Task: estimate the HSE06 ΔSCF on r2SCAN+rVV10 geometries result for an Al atom (bonded to 3 C, and to O of the surface) of intact adsorbed AlMe3 on hydroxylated α-Al2O3(0001), with 15.3 bridging OH per nm² (coverage 0.73 per nm²) (remark: not checked against measurements).
Answer: Al 2p3/2 core-level shift vs. Al bonded to 3 C in gas-phase Al(CH3)3 -2.51 eV